Al3Pd2Fe (space group P4/mmm, tetragonal); MACE-MPA-0 (machine-learned potential); G_VRH: 71.58 GPa; Young's modulus (Voigt–Reuss–Hill average): 188.1 GPa; C11: 236.3 GPa; C12: 125.0 GPa; C13: 142.9 GPa; C33: 218.7 GPa